First-principles data

Within HSE with spin-orbit coupling, exact exchange interpolated by composition, GaSb at +0.3% strain is found to have a min(E_X, E_L) − E_Γ of 0.186 eV.